Simulation summary

- gallium-I, +2.4% biaxial strain parallel to (100): DFT (PBEsol) frequency of the lowest Γ-point optical mode (negative values denote imaginary frequencies) 89.64 1/cm
- ScIn$_2$YN$_4$ (P3m1): DFT (r2SCAN) frequency of the lowest Γ-point optical mode (negative values denote imaginary frequencies) 76.69 1/cm
- ordered Ga$_{3.5}$Al$_{0.5}$N$_3$Sb (Pm): MACE-MPA-0 (machine-learned potential) frequency of the lowest Γ-point optical mode (negative values denote imaginary frequencies) 49.96 1/cm
- MgH4ZnO4 (P2/m), +2.4% biaxial strain in the (100) plane, other dimensions held: PBE+D3(BJ) frequency of the lowest Γ-point optical mode (negative values denote imaginary frequencies) 140.5 1/cm, mean clamped-ion dielectric constant 2.985, polarization-averaged long-wavelength refractive index 1.728
- InLi3Se2 (Cmme): revPBE+D3(BJ) frequency of the lowest Γ-point optical mode (negative values denote imaginary frequencies) -116.3 1/cm
- ordered WS$_{1.5}$Se$_{0.5}$ (P3m1), -1.2% biaxial strain parallel to (0001): PBE+D3(BJ) frequency of the lowest Γ-point optical mode (negative values denote imaginary frequencies) 30.00 1/cm, mean clamped-ion dielectric constant 12.02, polarization-averaged long-wavelength refractive index 3.467
- CoCuAl (P3m1): DFT (PBEsol) frequency of the lowest Γ-point optical mode (negative values denote imaginary frequencies) 112.3 1/cm
- W$_3$Co$_8$Al (R3m): PET-OMat-S (machine-learned potential) frequency of the lowest Γ-point optical mode (negative values denote imaginary frequencies) -58.86 1/cm
- MnFePtNi$_5$ (P4/mmm): MACE-MPA-0 (machine-learned potential) frequency of the lowest Γ-point optical mode (negative values denote imaginary frequencies) 121.4 1/cm
- LiAu2As2 (I4/mmm): PET-OMAD-S (machine-learned potential) frequency of the lowest Γ-point optical mode (negative values denote imaginary frequencies) -57.79 1/cm
- ordered Ge$_{0.5}$Si$_{0.5}$O$_2$ (P2): DFT (r2SCAN) frequency of the lowest Γ-point optical mode (negative values denote imaginary frequencies) 65.19 1/cm, mean clamped-ion dielectric constant 2.637, polarization-averaged long-wavelength refractive index 1.624
- tetragonal Sr2HfNbO6 (P4/mmm, No. 123): MACE-MPA-0 (machine-learned potential) frequency of the lowest Γ-point optical mode (negative values denote imaginary frequencies) -44.12 1/cm
- Mg$_2$PdAg (P4/mmm): DFT (PBE) frequency of the lowest Γ-point optical mode (negative values denote imaginary frequencies) 94.31 1/cm
- ordered HgS$_{0.8}$Se$_{0.2}$ (Cm): Stillinger-Weber (force field) frequency of the lowest Γ-point optical mode (negative values denote imaginary frequencies) 53.10 1/cm
- Li3Au (Fm-3m): PBE+D3 frequency of the lowest Γ-point optical mode (negative values denote imaginary frequencies) 204.4 1/cm
- ordered TiSi$_{0.5}$Ge$_{0.5}$ (Pmmm): PET-OMAD-S (machine-learned potential) frequency of the lowest Γ-point optical mode (negative values denote imaginary frequencies) 118.5 1/cm